First-principles data

TaNb3P4 [Pmm2], neutral point defect V_Ta, 32 atoms per supercell
functional: DFT (PBE)
remark: doubtful: the moment doesn't fit the electron count, so bands are partly filled on this k-mesh
net magnetic moment of the simulation cell (spin only): 0.736 μB
largest local spin magnetic moment μ_spin: 0.065 μB

LaYNb2O8 [C2], neutral point defect La_Nb (site 2 of 2), 24 atoms per supercell
functional: DFT (PBEsol)
net magnetic moment of the simulation cell (spin only): 2 μB
largest local spin magnetic moment μ_spin: 0.291 μB

GaAl5N6 [Cm], neutral point defect Al_i, 36 atoms per supercell
functional: r2SCAN+D3(BJ)
net magnetic moment of the simulation cell (spin only): 1 μB
largest local spin magnetic moment μ_spin: 0.161 μB

GaAl2N3 [Cm], neutral point defect V_N (site 2 of 6), 36 atoms per supercell
functional: DFT-LDA
remark: doubtful: the moment doesn't fit the electron count, so bands are partly filled on this k-mesh
net magnetic moment of the simulation cell (spin only): 0.575 μB
largest local spin magnetic moment μ_spin: 0.108 μB

KLiNb2O6 [C2], point defect Zr_Nb (site 1 of 2), on 1 of 6 sublattice sites
functional: r2SCAN meta-GGA
net magnetic moment of the simulation cell (spin only): 1 μB
largest local spin magnetic moment μ_spin: 0.431 μB

GaAl3P4 [P1], neutral point defect V_P (site 2 of 4), 32 atoms per supercell
functional: DFT-LDA
remark: doubtful: the moment doesn't fit the electron count, so bands are partly filled on this k-mesh
net magnetic moment of the simulation cell (spin only): 0.676 μB
largest local spin magnetic moment μ_spin: 0.070 μB

Mn2Co21B6 [Fm-3m], neutral point defect Mn_i, 29 atoms per supercell
functional: DFT (PBEsol)
remark: doubtful
net magnetic moment of the simulation cell (spin only): 29.36 μB

InGaN2 [Cm], neutral point defect V_Ga (site 1 of 3), 36 atoms per supercell
functional: PBE+D3
net magnetic moment of the simulation cell (spin only): 2.998 μB
largest local spin magnetic moment μ_spin: 0.761 μB

LaSc3N4 [Cmmm], neutral point defect V_N (next to 2 La and 4 Sc), 32 atoms per supercell
functional: DFT (PBE)
net magnetic moment of the simulation cell (spin only): 1.035 μB
largest local spin magnetic moment μ_spin: 0.036 μB

In4Ga2P3Sb3 [Pmm2], point defect Ge_Sb (site 1 of 3), on 1 of 6 sublattice sites
functional: DFT (PBEsol)
remark: doubtful
net magnetic moment of the simulation cell (spin only): 0.209 μB
largest local spin magnetic moment μ_spin: 0.042 μB

zinc-blende InAs [F-43m], Fe substituting for In, 1 in 16
functional: PBEsol0
remark: doubtful
net magnetic moment of the simulation cell (spin only): 5 μB

GeSb2SeTe3, neutral point defect V_Ge in a sheet, 28 atoms per supercell
functional: r2SCAN meta-GGA
remark: doubtful: the moment doesn't fit the electron count, so bands are partly filled on this k-mesh
net magnetic moment of the simulation cell (spin only): 1.524 μB
largest local spin magnetic moment μ_spin: 0.271 μB

BiSbSeTe2, point defect Ti_Bi in a sheet, on 1 of 4 sublattice sites
functional: DFT-LDA
remark: doubtful: the moment doesn't fit the electron count, so bands are partly filled on this k-mesh
net magnetic moment of the simulation cell (spin only): 0.778 μB
largest local spin magnetic moment μ_spin: 0.490 μB

CaZnPI [R3m], neutral point defect V_Zn, 28 atoms per supercell
functional: DFT (PBE)
remark: doubtful
net magnetic moment of the simulation cell (spin only): 0.219 μB
largest local spin magnetic moment μ_spin: 0.026 μB

ScInN2 [C2/m], point defect C_N (next to 2 In and 4 Sc), on 1 of 16 sublattice sites
functional: vdW-DF-cx
remark: doubtful: the moment doesn't fit the electron count, so bands are partly filled on this k-mesh
net magnetic moment of the simulation cell (spin only): 0.612 μB
largest local spin magnetic moment μ_spin: 0.243 μB

Sb2Se2Te, point defect As_Te in a sheet, x_As = 14.3%
functional: DFT (PBE)
remark: doubtful: the moment doesn't fit the electron count, so bands are partly filled on this k-mesh
net magnetic moment of the simulation cell (spin only): 0.732 μB
largest local spin magnetic moment μ_spin: 0.030 μB

In3AlO6 [R3], neutral In vacancy (site 2 of 3), 40-atom cell
functional: PBE+D4
net magnetic moment of the simulation cell (spin only): 3 μB
largest local spin magnetic moment μ_spin: 0.526 μB

GeBi2Sb2Te7 [P3m1], point defect Ti_Sb (site 2 of 2), on 1 of 6 sublattice sites
functional: DFT-LDA
net magnetic moment of the simulation cell (spin only): 0.992 μB
largest local spin magnetic moment μ_spin: 0.654 μB

WMoO6 [P4/n], point defect N_O (next to 1 Mo), x_N = 8.33%
functional: r2SCAN meta-GGA
net magnetic moment of the simulation cell (spin only): 1 μB
largest local spin magnetic moment μ_spin: 0.230 μB

Ga3Al3PAs5 [P3m1], point defect Sn_As (site 5 of 5), x_Sn = 20%
functional: WC
remark: doubtful
net magnetic moment of the simulation cell (spin only): 0.265 μB
largest local spin magnetic moment μ_spin: 0.080 μB

defect chalcopyrite CdGa2Se4 [I-4], neutral point defect V_Ga (site 1 of 2), 35 atoms per supercell
functional: r2SCAN+D4
net magnetic moment of the simulation cell (spin only): 1 μB
largest local spin magnetic moment μ_spin: 0.128 μB

Mo2S2SeTe [P3m1], neutral point defect V_Te, 24 atoms per supercell
functional: DFT-LDA
net magnetic moment of the simulation cell (spin only): 0.000 μB
largest local spin magnetic moment μ_spin: 0.000 μB

NiO [R-3m], point defect Fe_Ni, on 1 of 14 sublattice sites
functional: DFT (PBE)
remark: doubtful: the moment doesn't fit the electron count, so bands are partly filled on this k-mesh
net magnetic moment of the simulation cell (spin only): 2.388 μB
largest local spin magnetic moment μ_spin: 3.389 μB

ScInAlN3 [P3m1], neutral point defect V_Al, 24 atoms per supercell
functional: DFT (PBEsol)
remark: doubtful: the moment doesn't fit the electron count, so bands are partly filled on this k-mesh
net magnetic moment of the simulation cell (spin only): 1.433 μB
largest local spin magnetic moment μ_spin: 0.349 μB

Pb2HfTiO6 [Pmm2], point defect Nb_Ti, on 1 of 4 sublattice sites
functional: DFT (PBEsol)
remark: doubtful
net magnetic moment of the simulation cell (spin only): 0.112 μB
largest local spin magnetic moment μ_spin: 0.030 μB

ZnCr2O4 [I41/amd], neutral point defect V_O, 28 atoms per supercell
functional: r2SCAN meta-GGA
net magnetic moment of the simulation cell (spin only): 0.000 μB
largest local spin magnetic moment μ_spin: 2.443 μB

C, point defect B_C in a sheet, on 1 of 32 sublattice sites
functional: PBE+D3(BJ)
remark: doubtful: the moment doesn't fit the electron count, so bands are partly filled on this k-mesh
net magnetic moment of the simulation cell (spin only): 0.527 μB
largest local spin magnetic moment μ_spin: 0.015 μB

SnSiO4 [Pc], point defect N_O (site 3 of 4), x_N = 6.25%
functional: DFT (PBEsol)
net magnetic moment of the simulation cell (spin only): 1 μB
largest local spin magnetic moment μ_spin: 0.568 μB

BaAg2SnS4 [I222], Fe substituting for Sn, 1 in 4
functional: r2SCAN meta-GGA
remark: doubtful: the moment doesn't fit the electron count, so bands are partly filled on this k-mesh
net magnetic moment of the simulation cell (spin only): 5.022 μB
largest local spin magnetic moment μ_spin: 3.711 μB

CuCrS2 [R3m], point defect Pd_Cu, on 1 of 7 sublattice sites
functional: DFT (PBEsol)
net magnetic moment of the simulation cell (spin only): 20 μB
largest local spin magnetic moment μ_spin: 2.779 μB

GeSb2Se2Te2, point defect Bi_Te (site 1 of 2) in a sheet, on 1 of 8 sublattice sites
functional: rVV10
remark: doubtful: the moment doesn't fit the electron count, so bands are partly filled on this k-mesh
net magnetic moment of the simulation cell (spin only): 0.521 μB
largest local spin magnetic moment μ_spin: 0.061 μB

Pb3ZrTi2O9 [Pm], point defect Fe_Ti (6-fold site), on 1 of 4 sublattice sites
functional: AM05
net magnetic moment of the simulation cell (spin only): 4 μB
largest local spin magnetic moment μ_spin: 3.028 μB